Crystal; System; Functional; Remark; Result
clean C54-TiSi₂(001); "surface Ti atom (bonded to 8 Si, and to F of the adsorbate; 0.1 Å above the adsorbate-free surface's top heavy atom; one of 2 alike) beside reacted hexafluorobutadiene (split into C4F3 (on Si and Ti) and 3 × F (on Ti)), 0.64 nm⁻² coverage"; r2SCAN ΔSCF on r2SCAN+rVV10 geometries; "its lab check passed, but had no case like this; the thin slab distorts; the surface is metastable, as it has a lower form; other products may be lower"; "core-level Ti 2p3/2 binding-energy shift (relative to the substrate's own line) 1.11 eV; initial-state part of the Ti 2p3/2 shift (relative to the substrate's own line) 1.31 eV; final-state (screening) part of the Ti 2p3/2 shift (relative to the substrate's own line) -0.20 eV"
bare (100) face of TiN; "surface Ti atom (bonded to 5 N, and to F of the adsorbate; 0.1 Å above the adsorbate-free surface's top heavy atom; one of 2 alike) beside reacted F2 (split into 2 × F (on Ti)), 0.86 nm⁻² coverage"; r2SCAN ΔSCF on r2SCAN+rVV10 geometries; "its lab check passed, but had no case like this; other products may be lower"; "core-level Ti 2p3/2 binding-energy shift (relative to the substrate's own line) 0.90 eV; initial-state part of the Ti 2p3/2 shift (relative to the substrate's own line) 0.82 eV; final-state (screening) part of the Ti 2p3/2 shift (relative to the substrate's own line) 0.08 eV"
chlorinated rutile TiO2(110), with 2.6 terminal Cl and 2.6 bridging Cl per nm²; "surface Ti atom (bonded to 4 O and 2 Cl; 2.6 Å below the surface's top heavy atom)"; PBEsol ΔSCF on r2SCAN+rVV10 geometries; "its lab check passed, but had no case like this; the substrate's Ti line converged slowly; less sure, as electrons probably drifted into a level that the hole pulls down; less sure for a transition metal in a compound"; core-level Ti 2p3/2 binding-energy shift (relative to the substrate's own line) -0.13 eV
bare NiAl(110); Ti atom (bonded to 4 F, and to Ni of the surface) of intact adsorbed TiF4, coverage 1.08 per nm²; RPBE ΔSCF on r2SCAN+rVV10 geometries; "not checked against measurements; less sure for a transition metal in a compound"; core-level Ti 2p3/2 binding-energy shift (relative to Ti bonded to 4 F in gaseous TiF4, after adding the adsorbate-free surface's work function) -6.63 eV
bare Mo(110) surface; Ti atom (bonded to 4 Cl, and to 2 Mo of the surface) of intact adsorbed TiCl4, 0.89 nm⁻² coverage; r2SCAN ΔSCF on r2SCAN+rVV10 geometries; "not checked against measurements; partly dissociated, with a bond stretched by over 18%; at best metastable, as a reacted form is lower; less sure for a transition metal in a compound"; "core-level Ti 2p3/2 binding-energy shift (relative to Ti bonded to 4 Cl in gaseous TiCl4, after adding the adsorbate-free surface's work function) -6.18 eV; initial-state part of the Ti 2p3/2 shift (relative to Ti bonded to 4 Cl in gaseous TiCl4, after adding the adsorbate-free surface's work function) -2.37 eV; final-state (screening) part of the Ti 2p3/2 shift (relative to Ti bonded to 4 Cl in gaseous TiCl4, after adding the adsorbate-free surface's work function) -3.81 eV"
bare Ir(111) surface; Ti atom (bonded to 4 Cl, and to 2 Ir of the surface) of intact adsorbed TiCl4, 0.98 nm⁻² coverage; PBEsol ΔSCF on r2SCAN+rVV10 geometries; "not checked against measurements; less sure for a transition metal in a compound"; core-level Ti 2p3/2 binding-energy shift (relative to Ti bonded to 4 Cl in gaseous TiCl4, after adding the adsorbate-free surface's work function) -3.77 eV
hydroxylated α-Al₂O₃(0001) (15.3 bridging OH/nm²); Ti atom (bonded to 4 Cl, and to 3 O of the surface) of intact adsorbed TiCl4, 0.73 nm⁻² coverage; PBEsol ΔSCF on r2SCAN+rVV10 geometries; "not checked against measurements; less sure, as electrons probably drifted into a level that the hole pulls down; less sure for a transition metal in a compound"; core-level Ti 2p3/2 binding-energy shift (relative to Ti bonded to 4 Cl in gaseous TiCl4) -2.93 eV